First-principles data

Q: What does transition-state theory on rev-vdW-DF2//r2SCAN+rVV10 give for the reaction O-H* + MoF6 → O-MoF5* + HF at a full inhibitor layer of trimethoxy(propyl)silane (bound by Si(nPr)(OMe)3 + H* → SiC5H13O2* + CH4O; 2.8 per nm²) on non-crystalline SiO2 with 4.1 surface OH groups per square nanometer (1.45 nm² slab cell, gas phase at 10 Pa) (remark: not checked against measurements; one patch of a glass that a learned potential made; the slab has a lower form; with estimated vibrations)?
A: The log10(net TOF / s⁻¹) at 250 °C, without competing reactions is -21.0, the log10(net TOF / s⁻¹) at 400 °C, without competing reactions is -16.2 and the log10(net TOF / s⁻¹) at 550 °C, without competing reactions is -13.0.

Q: What does transition-state theory on r2SCAN+rVV10 give for the reaction N-H* + HfCl4 → N-HfCl3* + HCl at a full inhibitor layer of acetic acid (bound by AcOH + NH2* → C2H3O2* + NH3; 4.3 per nm²) on amorphous Si3N4 surface with 4.3 NH2 nm⁻² and 4.3 NH nm⁻² (1.16 nm² slab cell, gas phase at 10 Pa) (remark: not checked against measurements; its edge-sharing tetrahedra may be unusually reactive; one patch of a glass that a learned potential made; the slab has a lower form; with estimated vibrations)?
A: The log10(net TOF / s⁻¹) at 150 °C, without competing reactions is -12.8, the log10(net TOF / s⁻¹) at 250 °C, without competing reactions is -7.8 and the log10(net TOF / s⁻¹) at 350 °C, without competing reactions is -4.4.

Task: estimate the transition-state theory on optB88-vdW//r2SCAN+rVV10 result for the reaction HfCp2Me2 → Hf(C5H5)2Me* + Me* (HfCp2Me2 = bis(cyclopentadienyl)dimethylhafnium) on non-crystalline HfO2 with 6.7 surface OH groups per square nanometer (1.19 nm² slab cell, gas phase at 10 Pa) (remark: r2SCAN+rVV10 missed its lab check on sticking probabilities; a lower path may exist; one patch of a glass that a learned potential made; the product can fall back, so it assumes a further step that takes 1 s; with estimated vibrations).
Answer: log10(net TOF / s⁻¹) at 150 °C, without competing reactions -5.6, log10(net TOF / s⁻¹) at 250 °C, without competing reactions -6.1, log10(net TOF / s⁻¹) at 350 °C, without competing reactions -7.7 and log10(net TOF / s⁻¹) at 450 °C, without competing reactions -8.8